Task: estimate the r²SCAN + spin-orbit coupling result for Y5O4(SeO3)2Br3 in C2/m, monoclinic.
Answer: spin splitting of the valence band 0.00 meV, VB spin-splitting coefficient α 0.00 eV Å, magnitude of the conduction-band spin splitting 0.00 meV and spin-splitting coefficient αCB 0.00 eV Å

Task: estimate the r²SCAN result for PbPdNpO6 in P-31c, trigonal.
Answer: closest Pd–O contact distance 2.01 angstrom, closest Np–O contact distance 2.07 angstrom and closest Pb–O contact distance 2.51 angstrom

Task: estimate the r²SCAN+rVV10 result for Cd2Sn2AsP3 in C2.
Answer: me* 0.07 m_e

Q: What does r²SCAN+rVV10 give for Ba2Ir in C2/m?
A: The 5p-projected electron count per Ba site in the occupied bands is 6.0, the normalized first moment of the occupied Ba 5p projected density of states about EF is -13.73 eV, the 5d-projected electron count per Ir site in the occupied bands is 8.7 and the normalized first moment of the occupied Ir 5d projected density of states about EF is -1.83 eV.

Task: estimate the r²SCAN+rVV10 result for Rb3Ca2Br3Cl4 in Immm, orthorhombic.
Answer: E_form -2.4 eV/atom

Q: What does r²SCAN give for GdTc3O12 in R3c, rhombohedral?
A: The mean Bader atomic volume of gadolinium is 15.7 Å³, the mean Bader atomic volume of technetium is 11.3 Å³ and the mean Bader atomic volume of oxygen is 19.0 Å³.

Task: estimate the r²SCAN result for Nb4InC2Se in P-6m2, hexagonal.
Answer: 2p-projected electron count per C site in the occupied bands 3.2, normalized first moment of the occupied C 2p projected density of states about EF -4.80 eV, 4p-projected electron count per Se site in the occupied bands 4.4 and normalized first moment of the occupied Se 4p projected density of states about EF -5.35 eV

Q: What does r²SCAN give for AsP2O7 in P1, triclinic?
A: The Pugh's ductility index (B/G) is 1.33, the longitudinal sound velocity vL is 5.57 km s⁻¹, the shear-wave speed cs is 3.41 km s⁻¹, the average sound speed v_avg is 3.77 km s⁻¹, the Debye temperature is 483 K and the minimal lattice thermal conductivity (k_min) is 1.3 W m⁻¹ K⁻¹.

Task: estimate the r²SCAN result for Pd3Te2 in Ibam, orthorhombic.
Answer: bare plasma frequency ωpl 4.15 eV, root mean square (RMS) electron velocity on the Fermi surface 4.69 ×10⁵ m/s, ρλ 14.3 ×10⁻¹⁶ Ω m², ωp,min 3.58 eV, largest principal plasma frequency 4.64 eV and electrical resistivity times electron mean free path (ρ·λ) for transport along the best axis 11.1 ×10⁻¹⁶ Ω m²

Task: estimate the r²SCAN+rVV10 result for (NH4)2MoS4 in Pnma, orthorhombic.
Answer: 3p-projected electron count per S site in the occupied bands 4.6 and centroid of the occupied S 3p PDOS (E_VBM = 0) -1.76 eV

Q: What does r²SCAN+U give for BaYCr2O8 in C2?
A: The elastic constant C44 is 19.1 GPa, the elastic constant C55 is 21.3 GPa, the elastic constant C66 is 32.6 GPa, the elastic constant C15 is 6.0 GPa, the elastic constant C25 is -6.9 GPa and the elastic constant C35 is -4.1 GPa.

Task: estimate the r²SCAN result for Ti5CuSb3 in P63/mcm, hexagonal.
Answer: reflectivity for light of wavelength 450 nm 39 %, reflectivity for light of wavelength 550 nm 47 %, reflectivity for light of wavelength 633 nm 53 % and reflectivity for light of wavelength 650 nm 54 %